| Crystal | Case | Functional | Remark | Result |
|---|---|---|---|---|
| the reaction Nb(CH3)3Cl2* + H* → Nb(CH3)2Cl2* + CH4* on Si-terminated NbSi2(10-12) | - | optB88-vdW//rev-vdW-DF2 | this method puts whole depositions too far uphill; the surface itself rearranges | energy of reaction with all species adsorbed separately -1.22 eV |
| monoclinic HfO2 (-111) surface after fluorination (18.3 × 10¹⁴ F atoms/cm²) | Cl atom (bonded to Hf; one of 3 alike) of intact adsorbed HfCl4, coverage 0.76 × 10¹⁴ cm⁻² | PBEsol ΔSCF on r2SCAN+rVV10 geometries | its lab check passed, but had no case like this; the surface is metastable, as it has a lower form; partly dissociated, with a bond stretched by over 18%; a bond of the surface opens | BE(Cl 2p3/2) relative to E_vac of the surface prior to adsorption (single-line experimental calibration) 204.81 eV |
| loss of one Cl atom from adsorbed SiHCl to the W(110) surface, leaving SiH* and Cl* | - | r2SCAN+rVV10//rev-vdW-DF2 | not checked against measurements | energy of reaction with all species adsorbed separately -0.93 eV |
| rutile TiO2/HfO2 (100) superlattice | period of 1 + 3 cation planes, relaxed to zero stress, P2, referred to the parent rutile axes | LDA | the same calculation in PBEsol on the r2SCAN+rVV10 structure missed its lab check | high-frequency dielectric constant along a 5.05; clamped-ion permittivity along the b axis 5.08; high-frequency dielectric constant along c 5.49 |
| amorphous InGaZnO_x (In/Ga/Zn molar ratio 4/2/3) | O atom (bonded to 2 In, 1 Ga and 1 Zn at 1.95 to 2.34 Å), defect-free, melt-quenched sample 6 | r²SCAN | such values missed their lab check; a learned potential made the glass | ¹⁷O quadrupolar coupling constant C_Q 2.24 MHz; quadrupolar asymmetry 0.87 |
| gas-phase oxidative addition Ru(cod)(CO)2 + H2 → RuH2(cod)(CO)2 | cod: 1,5-cyclooctadiene | transition-state theory with Eckart tunneling on ωB97M-V//ωB97X-D3(BJ) | this method missed its lab check on rates; in ωB97M-V at 300 °C it's limited by collisions, so only an upper bound; overstated, as the saddle lies below the reactants; may be far slower at low pressure | log10 of the ratio of reaction rate to collision rate at 100 °C in the high-pressure limit 0.0; log10 of the ratio of reaction rate to collision rate at 200 °C in the high-pressure limit 0.0; log10 of the ratio of reaction rate to collision rate at 300 °C in the high-pressure limit 0.0; log10 of the ratio of reaction rate to collision rate at 400 °C in the high-pressure limit 0.0 |
| reaction C2H6* → 2 CH3* on Si-terminated C54-TiSi2(111) | - | optB88-vdW//rev-vdW-DF2 | the same calculation in rev-vdW-DF2 missed its lab check | energy barrier for the surface reaction from the adsorbed initial state 2.59 eV; apparent activation barrier, referenced to the gas-phase reactant 2.32 eV |
| gas-phase reaction CH2ICHO → CH2CO + HI | - | optB88-vdW//PBE0-D3(BJ) | not checked against measurements | 298 K enthalpy of reaction 49.7 kJ mol⁻¹ |